Q: What does mBJ give for O₄Pb₂Sn (space group P1)?
A: The conduction-band effective mass is 0.91 m₀.

Task: estimate the hybrid DFT (HSE06) result for a (010)-oriented surface of Ge₄ScTi (space group Amm2) (film 9.3 angstroms in thickness) (remark: doubtful: it includes the strain energy of another functional's geometry).
Answer: E_surf 1.62 J/m²

Q: What does DFT (r2SCAN) give for NbRu₃Si₂ (space group P4/mmm) (remark: doubtful)?
A: The density of states N(E) averaged over approximately E_F ± 0.4 eV is 0.500 states/eV per atom.

Q: What does PET-OMat-S (machine-learned potential) give for a neutral arsenic vacancy defect (site 8 of 8) in Al₅As₈Ga₃ (space group Pm) (32-atom cell, chemical potentials of the pure elements)?
A: The defect formation energy is 3.33 eV.

Q: What does DFT (r2SCAN) give for In2AsSb (space group C2/m)?
A: The volume per atom is 25.6 Å³/atom.

Task: estimate the DFT (r2SCAN) result for substitutional tin on the copper site in CuPt₇ (space group Fm3̄m) (site fraction 1/4) (remark: doubtful).
Answer: density of states N(E) averaged over approximately E_F ± 0.4 eV 1.044 states/eV per atom

Q: What does HSE12s give for a thin film exposing the (101̄0) face of Ga₃RhSn₂Y₃ (thickness ≈ 12 Å, indices referred to the ordered cell, Si substituted for the outermost Sn)?
A: The density of states N(E) averaged over approximately E_F ± 0.2 eV is 0.286 states/eV per atom.

Experiment gives GeS (Pnma) a band gap of 1.8 eV (300 K).
Task: estimate the hybrid DFT (HSE06) result for GeS (germanium monosulfide) (space group P6₃mc).
Answer: calculated band gap 0.35 eV

Task: estimate the r2SCAN+SOC result for a neutral carbon interstitial in PtRu₂Ta (space group P4/mmm) (32-atom host supercell).
Answer: density of states N(E) averaged over approximately E_F ± 0.4 eV 0.528 states/eV per atom

Q: What does DFT (PBEsol) give for a neutral In vacancy in Mg9In2Sn (space group P4/mmm) (24-atom cell)?
A: The density of states N(E) averaged over approximately E_F ± 0.4 eV is 0.399 states/eV per atom.

Q: What does DFT (r2SCAN) give for a (010)-oriented surface of Cd₄HgS₄Se (space group Cm) (film 8.3 angstroms in thickness)?
A: The calculated direct band gap is 1.760 eV.

Task: estimate the DFT (PBEsol) result for substitutional nickel on the platinum site in CuPdPtSn (space group I4̄m2) (site fraction 1/8).
Answer: density of states N(E) averaged over approximately E_F ± 0.4 eV 0.381 states/eV per atom

Q: What does HISS give for a (001)-oriented surface of AlCr₄Te₈ (space group F4̄3m) (film 5.5 angstroms in thickness)?
A: The magnetic moment per atom is 0.85 μB/atom.

Q: What does DFT (PBEsol) give for a neutral Mg vacancy in MgCu5 (space group P6/mmm) (36-atom cell)?
A: The density of states N(E) averaged over approximately E_F ± 0.4 eV is 0.329 states/eV per atom.

Task: estimate the HISS result for a thin film exposing the (001) face of FeAs (iron arsenide) (approximately 9 Å thick, with Bi on the outermost As sites).
Answer: magnetic moment per atom 1.16 μB/atom

Task: estimate the r2SCAN+rVV10 result for the (110) surface of Mg2Rh (space group I4/mmm) (8.9 Å film) (remark: doubtful).
Answer: density of states N(E) averaged over approximately E_F ± 0.2 eV 0.447 states/eV per atom